CoSn (space group P6/mmm), CoSn-type structure, in shear on (0001) along [-12-10], other stresses relaxed by r²SCAN (remark: run without spin, though a magnetic state lies lower at the highest stress) => separation of the cobalt–tin neighbours most extended by the load when sheared to 0% strain 2.581 Å, separation of the cobalt–tin neighbours most extended by the load when sheared to 1.4% strain 2.597 Å, separation of the cobalt–tin neighbours most extended by the load when sheared to 3.5% strain 2.621 Å, separation of the cobalt–tin neighbours most extended by the load when sheared to 7% strain 2.665 Å, separation of the cobalt–tin neighbours most extended by the load when sheared to 10.5% strain 2.714 Å, separation of the cobalt–tin neighbours most extended by the load when sheared to 14% strain 2.766 Å